Computed values

Within PET-OMat-S (machine-learned potential), Ta2W3CN4 in P-6m2 (+2% biaxial strain in the (11-20) plane) is found to have an atomic volume of 11.0 A^3/atom.